| Compound | Space group | Case | Functional | Remark | Result | experimental value |
|---|---|---|---|---|---|---|
| InMg3 | No. 194 | - | LDA | - | density of states N(E) averaged over approximately E_F ± 0.4 eV 0.406 states/eV per atom | - |
| Sn3Fe5 | No. 65 | - | BEEF-vdW | - | density of states N(E) averaged over approximately E_F ± 0.4 eV 0.992 states/eV per atom; spin polarisation near the Fermi level -48.91 %; maximum spin magnetic moment on a single atom 2.680 Bohr magnetons | Sn3Fe5 (B8_2, P63/mmc): ordered moment = 2.1 μB (for Fe, 77 K) |
| Ni2Co3Fe3 | No. 166 | platinum incorporated on the nickel sublattice, doped with 25% platinum | r2SCAN | - | density of states N(E) averaged over approximately E_F ± 0.4 eV 0.895 states/eV per atom; spin polarisation near the Fermi level -70.19 %; total spin moment m_s of the cell 30.99 Bohr magnetons; maximum spin magnetic moment on a single atom 3.020 Bohr magnetons | - |
| InNiZrSe3 | No. 63 | neutral nickel vacancy, 36 atoms per supercell | HSE06 | - | density of states N(E) averaged over approximately E_F ± 0.4 eV 0.343 states/eV per atom | - |
| 1T-PdSe2 | P-3m1 | - | vdW-DF3-opt1 | - | density of states N(E) averaged over approximately E_F ± 0.4 eV 0.404 states/eV per atom | - |
| Sn2LaMg | No. 121 | zinc incorporated on the magnesium sublattice, substituted fraction x = 1/8 | HSE06 | - | density of states N(E) averaged over approximately E_F ± 0.4 eV 0.231 states/eV per atom | - |
| Y6As5S | No. 12 | neutral sulfur self-interstitial, 36 atoms per supercell | HISS | - | density of states N(E) averaged over approximately E_F ± 0.4 eV 0.102 states/eV per atom | - |
| Al4Cu5Ni | No. 156 | - | mTASK | - | density of states N(E) averaged over approximately E_F ± 0.4 eV 0.421 states/eV per atom | - |
| Cu4Al3 | R-3 | neutral H interstitial, 28-atom cell | HISS | - | density of states N(E) averaged over approximately E_F ± 0.4 eV 0.145 states/eV per atom | - |
| L12 Cu3Pt | - | vanadium incorporated on the platinum sublattice, substituted fraction x = 1/8 | LDA | - | density of states N(E) averaged over approximately E_F ± 0.4 eV 0.494 states/eV per atom; spin polarisation near the Fermi level 14.06 %; maximum spin magnetic moment on a single atom 1.861 Bohr magnetons | - |
| AlBa3O5 | No. 140 | - | vdW-DF2 | - | density of states N(E) averaged over approximately E_F ± 0.4 eV 0.921 states/eV per atom | - |
| Sc2YCaSe4 | No. 10 | - | r2SCAN+SOC | - | density of states N(E) averaged over approximately E_F ± 0.4 eV 0.511 states/eV per atom | - |
| AlTi2C MAX phase | - | - | PBEsol | - | density of states N(E) averaged over approximately E_F ± 0.4 eV 0.392 states/eV per atom | - |
| Fe13Ge3 | Pm-3m | - | GAM | - | density of states N(E) averaged over approximately E_F ± 0.4 eV 0.731 states/eV per atom; spin polarisation near the Fermi level -46.72 %; maximum spin magnetic moment on a single atom 2.752 Bohr magnetons | - |
| Sn3IrCa | No. 107 | neutral interstitial hydrogen atom, 25 atoms per supercell | HSEsol | - | density of states N(E) averaged over approximately E_F ± 0.4 eV 0.286 states/eV per atom | - |
| ZnTi6Te2 | No. 189 | neutral titanium vacancy (11-fold site), 27 atoms per supercell | MN15-L | - | density of states N(E) averaged over approximately E_F ± 0.4 eV 0.686 states/eV per atom | - |
| D019 SnNi3 | - | antimony incorporated on the tin sublattice, substituted fraction x = 1/6 | HSE06 | - | density of states N(E) averaged over approximately E_F ± 0.4 eV 0.403 states/eV per atom | - |
| AgCuAu2Ge8P8 | No. 3 | - | PBEsol | - | density of states N(E) averaged over approximately E_F ± 0.4 eV 0.321 states/eV per atom | - |
| Y3Au2Al | P4/mmm | - | r2SCAN+SOC | - | density of states N(E) averaged over approximately E_F ± 0.4 eV 0.519 states/eV per atom | - |
| Mn3CuMgO8 | No. 12 | - | PBEsol | doubtful | density of states N(E) averaged over approximately E_F ± 0.4 eV 0.303 states/eV per atom; spin polarisation near the Fermi level 0.16 %; maximum spin magnetic moment on a single atom 2.338 Bohr magnetons | - |
| Hf2Zr2NbS10 | P3m1 | - | rVV10 | - | density of states N(E) averaged over approximately E_F ± 0.4 eV 0.236 states/eV per atom | - |
| VS | No. 187 | neutral interstitial hydrogen atom, 36 atoms per supercell | PBEsol | - | density of states N(E) averaged over approximately E_F ± 0.4 eV 0.662 states/eV per atom | - |
| Cu2GeTe3 | Cm | Co substituting for Cu, 1 in 10 | r2SCAN | - | density of states N(E) averaged over approximately E_F ± 0.4 eV 0.205 states/eV per atom; spin polarisation near the Fermi level -3.42 %; total spin moment m_s of the cell 2.029 Bohr magnetons; maximum spin magnetic moment on a single atom 1.929 Bohr magnetons | - |
| PdAsS | No. 198 | - | v2-sregTM | - | density of states N(E) averaged over approximately E_F ± 0.4 eV 0.443 states/eV per atom | - |